Computed values

Task: estimate the DFT (PBEsol) result for the band of the Si-O stretch of OH bonded to Si (mixed with the motion of the slab's own bonds; the higher in wavenumber of 2 such; 2 modes per cell) at the reacting site after the step O-H* + SiMe2(NMe2)2 → O-SiMe(NMe2)2* + CH4 on hydroxylated (101) face of α-cristobalite SiO2 with 4.9 OH nm⁻² present as single silanols (slab model with a cell area of 1.6 nm²) (remark: not checked against measurements; the product may have lower forms; rough, from few k-points).
Answer: infrared band strength per cell, summed over the two in-plane axes 160 km/mol